compound, space group, case, theory, result
CGe4Si3, P3m1, "substitutional manganese on the silicon site (site 1 of 3), 16.7% Mn doping", LDA, average DOS within approximately ±0.4 eV of the Fermi level 0.492 states/eV per atom; total spin moment per cell 0.001 Bohr magnetons; largest atomic spin magnetic moment 0.001 Bohr magnetons; spin polarization near the Fermi level -10.01 %
O4PaY, I4_1/amd, "neutral protactinium vacancy, 24 atoms per supercell, pure elements as reference", PBEsol, formation energy E_f 20.79 eV
ScCuSi, -, "(10-10) film, about 11 Å thick (on the ordered crystal's own axes), with Li for the outermost Sc", PBEsol, average DOS within approximately ±0.2 eV of the Fermi level 0.485 states/eV per atom
Ca2AsCl, P3m1, "Cu substituting for Ca (6-fold site), under +1.5% of biaxial strain in the (0001) plane (on the ordered crystal's own axes), 1 in 18", PBEsol, largest atomic spin magnetic moment 0.152 Bohr magnetons